## isolated Ir atom dissolved in a-SiOC (9% C, no H), charge state q = +3, electron chemical potential at midgap, average over the cells' most stable sites
r2SCAN+rVV10 on r2SCAN geometries results
remark: not checked against measurements; the glass is a bond-switching model
E_sol (ref. bulk Ir): 8.48 eV
insertion energy relative to an isolated Ir atom: 0.90 eV

## amorphous gallium zinc oxide with an atomic Ga:Zn ratio of 1:5, Zn atom (bonded to 4 O; 3.15 Å from the defect) at an O vacancy (charge 0; the missing O was bonded to 1 Ga and 2 Zn; nearest metals Zn at 1.6 Å, Zn at 1.6 Å, Ga at 1.6 Å, Zn at 3.2 Å and Zn at 3.4 Å)
r²SCAN results
remark: not checked against measurements; a learned potential made the glass; with the core hole its sign may differ
initial-state Zn 1s core-level binding energy shift relative to the Zn average in the defect-free film: 0.23 eV
defect-induced initial-state shift in the Zn 1s binding energy of the same atom: 0.08 eV

## clean Pt(111) surface, C atom (in CO; bonded to O, and to 3 Pt of the surface) of the adsorbed product of the step W(CO)6 → W(CO)5* + CO*, at a coverage of 0.94/nm²
r2SCAN on r2SCAN+rVV10 geometries results
remark: the program warned about the relaxation's electronic state; the product may have lower forms
ground-state Bader charge of C: 0.88 e
final-state Bader charge of C, including the core-hole charge: 0.14 e
Bader electrons gained by the adsorbate upon core-hole creation (overestimates the charge transfer): 1.20

## HfCp2Cl2 adsorbed on bare RuO2(110), adsorbed without dissociation, 0.85/nm²
r2SCAN+rVV10 results
remark: partly dissociated, with a bond stretched by over 18%; the slab's magnetism is unchecked; the slab's magnetism is probably much exaggerated; at best metastable, as a reacted form is lower in r2SCAN+rVV10
net Bader charge of the adsorbate: 1.06 e
adsorbate-induced work function change: -1.28 eV
absolute value of the Hirshfeld magnetic moment on the adsorbate: 0.07 μB

## 180° wall with an (010) wall plane in the polar o-phase (Pca2_1) of Zr0.875Ce0.125O2, tetragonal component switched, polar layers matched across the boundary, locally orthorhombic Pbca, one sample of random alloy disorder on 168 sites
r2SCAN on r2SCAN+rVV10 geometries results
remark: not checked against measurements
domain-wall energy: -12 mJ/m²

## amorphous multicomponent oxide with In, Ga and Zn cations in a mole ratio of 1:3:6, Zn atom (bonded to 4 O; to 5 O without the defect; 2.22 Å from the defect) at interstitial H (charge +1; as a hydroxyl; nearest metals Zn at 2.2 Å, Zn at 2.4 Å, Ga at 2.4 Å, In at 2.7 Å and Zn at 2.8 Å)
r²SCAN results
remark: not checked against measurements; a learned potential made the glass; without the cell's charged background, about 0.2 eV higher per unit of positive charge; with the core hole its sign may differ
initial-state Zn 1s core-level binding energy shift relative to the Zn average in the defect-free film: 0.01 eV
defect-induced initial-state shift in the Zn 1s binding energy of the same atom: 0.17 eV

## titanium monosilicide (TiSi) (Pnma, No. 62), Sn-for-Ti substitution (Sn_{Ti})
r²SCAN results
Sn Bader charge: 0.34 e
local magnetic moment on Sn: 0 μB
defect relaxation volume: 9.0 Å³
d_min(Sn-Si): 2.57 Å
d_min(Sn-Ti): 3.03 Å

## SiO2(101) (α-cristobalite, 4.9 single silanols/nm²), loss peak (mostly the antisymmetric deformation of CH3 bonded to Si; the lower in wavenumber of 2 such) in the infrared difference spectrum (after less before, reacting groups only, field normal to the surface, 20 cm-1 line width) of the step O-SiMe3* + ZnEt2 → O-ZnEt* + SiMe3Et (earlier: SiMe3(NMe2) binds at O-H and loses NMe2 as HNMe2), 1.6 nm² surface cell
r2SCAN+rVV10 results
remark: such values missed their lab check in r2SCAN+rVV10; the product may have lower forms
harmonic wavenumber: 1446 cm^-1

## rutile tin dioxide (P42/mnm, No. 136), Os-for-Sn substitution (Os_{Sn}), lowest-energy structure taken separately for each charge
r²SCAN results
remark: not checked against measurements
defect relaxation volume for q = 0: -3.3 Å³

## unsupported 6-cation-layer (001) slab cleaved from ferroelectric o-Hf0.5Zr0.5O2 (Pca21), P along c, Hf and Zr in alternate planes, 1×2 periodicity, 2 OH⁻ on the positive polar surface and 2 H⁺ on the negative polar surface, doping 2 In_Hf and 1 V_O per 53 Å², dopant sites in the top cation layer of the positive polar surface
PBEsol on r2SCAN+rVV10 geometries results
remark: the same calculation in r2SCAN+rVV10 missed its lab check; includes a lasting rearrangement of the host; includes a rearrangement of a face with the dopants in the middle
energy change on moving In from the film's middle to the site, negative if favorable: -0.225 eV per In

## gallium nitride (GaN), B-for-Ga substitution adjacent to a Ca-for-Ga substitution (B_{Ga}–Ca_{Ga}), lowest-energy structure taken separately for each charge
r²SCAN results
remark: not checked against measurements
lowest diagonal component of the elastic dipole tensor in its principal axes, for charge state -1 and a Fermi level at the valence band edge (positive if it swells the crystal): -2.7 eV
P2 (principal elastic dipole components ordered P1 ≤ P2 ≤ P3, positive = expansive), q = -1, EF = E_VBM: -2.1 eV
maximum principal elastic dipole, charge -1, EF − E_VBM = 0 (positive for expansion): 12.4 eV

## gaseous RuH(hfac)(CO)2, name: dicarbonyl(hexafluoroacetylacetonato)hydridoruthenium
ωB97M-V//ωB97X-D3(BJ) results
remark: not checked against measurements
IP_vert: 9.43 eV
first adiabatic ionization energy: 8.94 eV
VEA: 1.36 eV
adiabatic electron affinity EA_ad: 1.83 eV
VDE (anion): 2.25 eV

## surface obtained by adding 10.9 F atoms per nm² to bare Al(111), recoil ejection of AlF from the surface, center-of-mass impulse on AlF along the outward normal, with its Al atom 1.55 Å below the highest atom and 4 Al-F bonds to the substrate, cell area 0.83 nm², T = 0 K
r2SCAN molecular dynamics results
remark: this method missed its lab check on differences between elements' cohesive energies; the threshold for a recoil of one of its atoms alone could be quite different
minimum recoil energy for the Al to leave as AlF2: 8.12 eV

## Mo/o-HfO2/Mo stack in short circuit ((001)-oriented Pca2_1 film, (110)-oriented metal), 8 cation planes thick, bcc Mo strained to fit the film, abrupt single-domain model, polarization counted from cubic fluorite, with 1/2 H added for each outermost cation at its top interface
TASK on r2SCAN+rVV10 geometries results
remark: not checked against measurements
ΦBn(P↑) − ΦBn(P↓), averaged over both interfaces: 0.00 eV

## gaseous SiCpF3, name: (cyclopentadienyl)trifluorosilane
G0W0@ωB97X-D3(BJ)//ωB97X-D3(BJ) results
binding energy of occupied level 7 counted down from the HOMO, degenerate levels counted once: 15.5 eV
binding energy of occupied level 8 counted down from the HOMO, degenerate levels counted once: 15.9 eV
binding energy of occupied level 9 counted down from the HOMO, degenerate levels counted once: 15.9 eV
binding energy of occupied level 10 counted down from the HOMO, degenerate levels counted once: 16.7 eV
binding energy of occupied level 11 counted down from the HOMO, degenerate levels counted once: 17.2 eV
binding energy of occupied level 12 counted down from the HOMO, degenerate levels counted once: 17.9 eV

## fivefold-coordinated site on GaF3(01-12), reaction Ga* + 3 F* + 3 HBr(g) → Ga vacancy + GaBr3(g) + 3 HF(g) at a top Ga atom (originally bonded to 5 F), 2.01 nm² supercell
r2SCAN+rVV10 results
remark: this method missed its lab check on which materials etch
overall reaction energy, normalised to the number of atoms removed: 3.19 eV